## ZnSnAsSb (space group Cc), Ga substituting for Zn, 1 in 8
PBEsol results
remark: doubtful
substitution energy E_sub: 0.21 eV

## F3O3TeTl3 (space group R3, rhombohedral), zinc-on-thallium substitution (Zn_Tl) (next to 3 F and 3 O), 1 in 9
SevenNet-0 (machine-learned potential) results
substitution energy E_sub: -0.10 eV

## Al7As6P (space group Cm, monoclinic), germanium-on-arsenic substitution (Ge_As) (site 6 of 6), 1 in 18
SevenNet-l3i5+D3(BJ) (machine-learned potential) results
substitution energy E_sub: 1.32 eV

## Au3Cu2 (space group I4/mmm, tetragonal), iron-on-copper substitution (Fe_Cu), 1 in 10
MACE-MPA-0 (machine-learned potential) results
substitution energy E_sub: 0.67 eV

## Mo3Si4Ti2 (space group P2_1/c, monoclinic), germanium-on-silicon substitution (Ge_Si) (next to 4 Mo, 1 Si and 4 Ti), 1 in 16
HSE06 results
substitution energy E_sub: 0.59 eV

## diaboleite (Cl2CuH4O4Pb2), bromine-on-chlorine substitution (Br_Cl) (1-fold site), 1 in 4
PBEsol results
substitution energy E_sub: 0.29 eV

## InGa5Sb6 (space group P1), Cd substituting for In, 1 in 4
SOGGA11 results
remark: doubtful: it includes the strain energy of another functional's geometry
substitution energy E_sub: 0.24 eV

## C4SiTi2W (space group P3m1, trigonal), chromium-on-tungsten substitution (Cr_W), 1 in 4
MACE-MPA-0 (machine-learned potential) results
substitution energy E_sub: -0.12 eV

## AsB4P2Sb (space group P-4m2, tetragonal), sulfur-on-arsenic substitution (S_As), 1 in 8
optB88-vdW results
remark: doubtful: it includes the strain energy of another functional's geometry
substitution energy E_sub: 0.72 eV

## MAX-phase GaNTi2, tin-on-gallium substitution (Sn_Ga), 1 in 8
PBEsol results
substitution energy E_sub: 0.28 eV

## potassium vanadium antimonide (KV3Sb5) (space group P6/mmm, hexagonal), gallium-on-antimony substitution (Ga_Sb) (6-fold site), 1 in 15
vdW-DF-C09 results
remark: doubtful: it includes the strain energy of another functional's geometry
substitution energy E_sub: -0.05 eV

## MgHg3S4 (space group P-43m), Cu substituting for Mg, 1 in 4
optB88-vdW results
remark: doubtful: it includes the strain energy of another functional's geometry
substitution energy E_sub: 3.17 eV